- Sn2Si6C5Ge3 [Pm], neutral Ge vacancy (site 3 of 3), 32-atom cell: HSE06 density of states within about 0.4 eV of the Fermi level 0.110 states/eV per atom
- Sn$_3$Si$_2$ [Cm, No. 8], neutral Sn vacancy defect (VSn) (site 5 of 6), 30-atom cell: BLYP density of states within about 0.4 eV of the Fermi level 0.256 states/eV per atom
- LaPd2F8 [C2/m], Ag substituting for Pd, 1 in 6: PBEsol (remark: doubtful: a missing or small moment may come from starting with too little spin, or none) density of states within about 0.4 eV of the Fermi level 0.274 states/eV per atom
- SrZnInGa2 [C2]: r2SCAN density of states within about 0.4 eV of the Fermi level 0.282 states/eV per atom
- Ru$_6$Al$_5$P [Immm, No. 71], neutral Ru vacancy defect (VRu) (next to 7 Al, 1 P and 6 Ru), 24-atom cell: r2SCAN+D3(BJ)-ATM density of states within about 0.4 eV of the Fermi level 0.467 states/eV per atom
- Hf$_4$InGaN$_2$ [P-6m2, No. 187], C-for-N substitution (CN), 1 in 8: HSE06 density of states within about 0.4 eV of the Fermi level 0.271 states/eV per atom
- TiSn2PtS8 [P2/m], neutral S-on-Sn antisite (site 1 of 2), 24-atom cell: rev-vdW-DF2 density of states within about 0.4 eV of the Fermi level 0.209 states/eV per atom
- NiSiP$_2$ [P3m1, No. 156], Ge-for-Si substitution (GeSi), 1 in 9: r2SCAN density of states within about 0.4 eV of the Fermi level 0.358 states/eV per atom